crystal; case; method; ΔEB(Al 2p3/2) relative to the substrate line [eV]
clean α-Al₂O₃(0001) slab; "surface Al atom (bonded to 3 O, and to N of the adsorbate; 0.3 Å above the adsorbate-free surface's top heavy atom) beside intact adsorbed HNMe2, coverage 0.73 × 10¹⁴ cm⁻²"; HSE06 ΔSCF on r2SCAN+rVV10 geometries; -0.45